With r2SCAN, we obtain for Zr2MoC3 (P63/mmc) a volume per atom of 11.9 A^3/atom.

With r2SCAN, we obtain for the (10-11) surface of Pb4La4Ti7O24 (P3) a surface formation energy of 1.07 J m⁻².

Calculations on Zn2AlHf2N5 (R3m) (temperature: 300, grain: 20) with Boltzmann equation in PET-OMat, on a structure that the potential relaxed and DFT didn't yield a mean phonon thermal conductivity κph at 300 K from the Peierls-Boltzmann equation with a learned interatomic potential of 11.07 W/(m K), a κph at 300 K along the most thermally conductive direction, from the BTE using a machine learning potential (MLP) of 14.09 W/(m K), a lowest directional lattice thermal conductivity at 300 K from the Boltzmann transport equation with a machine-learning interatomic potential of 5.02 W/(m K), a MLIP-based Boltzmann-transport lattice thermal conductivity anisotropy (highest/lowest direction) at 300 K of 2.81, an orientation-averaged phonon thermal conductivity at 300 K excluding phonon-isotope scattering (BTE with MLIP force constants) of 11.20 W/(m K) and a phonon ⟨Γ/ω⟩ at 300 K (MLIP, BTE) of 2.73 %.

Calculations on Cu2InBSe4 (I-4) with derived from AMSET without the carriers' screening of phonons (r2SCAN's bands fitted to HSE06's, with spin-orbit coupling), and from the phonons' Boltzmann equation (r2SCAN) yield a peak p-type ZT at 600 K with the lattice thermal conductivity scaled from 300 K of 0.54.